Computed values

According to PBE+D4, GaInSeTe [R3m] (+1.5% biaxial strain in the (0001) plane) (remark: without LO-TO splitting) has an ω_max(Γ) of 246 cm-1. At the WC level, diniobium carbide (Nb2C) [P-3m1] (+1% biaxial strain in the (0001) plane) shows a mean density of states in a window of roughly ±0.2 eV centred on E_F of 0.507 states/eV per atom. According to PET-OMat-S (machine-learned potential), AsGaNi2 [Pmc21] (+4.5% shear strain between [010] and [001]) has an E_strained − E_unstrained of 7.709 meV/atom and a τ_shear of 3.981 GPa. According to PBEsol+D3(BJ), calomel (mercury(I) chloride) (remark: doubtful: it relaxed to a cell whose proportions differ from the given one's by over 8%) has a calculated smallest valence-to-conduction band gap at the same k-point of 2.486 eV. At the MACE-MPA-0 (machine-learned potential) level, Zr2GeSiTe8 [Pmmm] (remark: without LO-TO splitting) shows an ω_max(Γ) of 204 cm-1. According to vdW-DF, Ti3ReTe8 [P-6m2] (at 0.5 GPa) has a mean density of states in a window of roughly ±0.4 eV centred on E_F of 0.550 states/eV per atom. According to PBEsol, La3O6Y [Pm] (-0.5% biaxial strain in the (001) plane) has an E_strained − E_unstrained of 0.341 meV/atom and a mean biaxial stress (tension positive) of -0.588 GPa. According to PBEsol, ordered GeS0.75Te0.25 [R-3m] (remark: without LO-TO splitting) has an ω_max(Γ) of 245 cm-1. At the PBE+U level, Mn2HfO4 [P4122] shows an atomic volume of 13.0 Å3/atom. At the PBEsol level, SnTe8W [P422] (on the lattice of TiWTe8) shows a mean density of states in a window of roughly ±0.2 eV centred on E_F of 0.729 states/eV per atom. According to PET-OMat-S (machine-learned potential), PtCu2Al3 [P4/mmm] has an E_f of -0.45 eV atom⁻¹. According to PBE, AgAlCu2 [P3m1] has an atomic volume of 14.2 Å3/atom.